crystal  symmetry  system  theory  remark  surface formation energy [J/m^2]
CrB-type vanadium monoboride(100) slab  -  4.5 Å thick layer  DFT-LDA  -  4.95
IrAu8(110) slab  I4/mmm, no. 139  18.2 Å thick layer  HSE  doubtful: it includes the strain energy of another functional's geometry  0.99
Pd2Ni3(10-11) slab  R-3m, no. 166  6.8 Å thick layer  r²SCAN  -  1.86
AgCdGaTe3  Cm  (010) surface, 6.7 Å film  GGA-PBEsol  -  0.28
CaInBr3(010) slab  Cmcm, no. 63  13.8 Å thick layer  HSE  -  0.07
Cs2PdI2Cl4(100) slab  I4/mmm, no. 139  16.1 Å thick layer  HSE  -  0.09
Y2Se3 (yttrium sesquiselenide)  Fddd, no. 70  (001) surface, 18.1 Å thick layer  SG4  doubtful: it includes the strain energy of another functional's geometry  0.48
CrIr2Zn(110) slab  P4/mmm, no. 123  9.6 Å thick layer  PET-OMat-S (machine-learned potential)  -  2.40
YPo(10-10) slab  Fm-3m, no. 225  6.3 Å thick layer  HSE  doubtful: it includes the strain energy of another functional's geometry  0.63
LaZnPO(100) slab  P4/nmm, no. 129  12.0 Å thick layer  r²SCAN  -  0.97
Ru4FeGa5  P4/mmm  (101) surface, 11.7 Å film  GGA-PBEsol  -  2.43
Co5Pt4Ni4  I4/m  (100) surface, 9.2 Å film  PET-OMat-S (machine-learned potential)  -  2.21
Y2Ni2Sn(100) slab  P4/mbm, no. 127  3.6 Å thick layer  r²SCAN  -  1.40
Mo2VO6(001) slab  P42/mnm, no. 136  8.3 Å thick layer  r²SCAN  doubtful: the cell's symmetry or starting geometry may have kept it from a lower structure  1.41
CdZnSe2  R3m  (11-20) surface, 8.3 Å film  r²SCAN  -  0.33
CoNiInSb(100) slab  P21, no. 4  14.6 Å thick layer  HSE  doubtful: it includes the strain energy of another functional's geometry  0.73